Calculated properties

A Ti atom (in Cl3Ti; bonded to 3 Cl, and to 3 O of the surface) of the adsorbed product of the step TiCl4 → TiCl3* + Cl* on clean rutile TiO₂(110) surface (0.87 nm⁻² coverage) was studied in r²SCAN on r²SCAN+rVV10 geometries (remark: the product may have lower forms), where its ground-state QTAIM charge of Ti equals 2.16 e, its net Bader charge of the core-ionized titanium atom, core-hole charge included equals 1.92 e and its Bader electrons gained by the adsorbate upon core-hole creation (overestimates the charge transfer) equals 0.65.
gaseous Cr(CO)4(OH2) (name: aquatetracarbonylchromium) was studied in binary-encounter-Bethe (BEB) theory on G0W0 levels//ωB97X-D3(BJ) (remark: not checked against measurements), where its rate coefficient for ionization by electron impact (Maxwell–Boltzmann distribution, k_BT_e = 2 eV) equals 9.7e-16 m³/s, its rate coefficient for ionization by electron impact (Maxwell–Boltzmann distribution, k_BT_e = 3 eV) equals 5.1e-15 m³/s, its rate coefficient for ionization by electron impact (Maxwell–Boltzmann distribution, k_BT_e = 5 eV) equals 2.6e-14 m³/s and its rate coefficient for ionization by electron impact (Maxwell–Boltzmann distribution, k_BT_e = 10 eV) equals 1.3e-13 m³/s.